r²SCAN gives Au2In6Sn in No. 164 (ordered P3m1 structure with 33% unlike-atom pairs) an energy per atom referenced to the P-3m1-ordered phase with 33% unlike pairs of -0.195 meV/atom.